First-principles data

Task: estimate the r²SCAN+U result for BaV3(BO3)4 [P1].
Answer: other spins edge below the valence band top 1.48 eV and other spins edge above the conduction band bottom 1.21 eV

Q: What does r²SCAN+rVV10 give for CeK4La3S8 [R-3m]?
A: The other spins edge below the valence band top is 2.01 eV and the other spins edge above the conduction band bottom is 0.05 eV.

Q: What does r²SCAN+U give for NiV2O6 [C2/c]?
A: The other spins edge below the valence band top is 0.09 eV and the other spins edge above the conduction band bottom is 0.01 eV.

Task: estimate the r²SCAN+U result for CaMgNiF6 [P-31c].
Answer: other spins edge below the valence band top 0.15 eV and other spins edge above the conduction band bottom 0.81 eV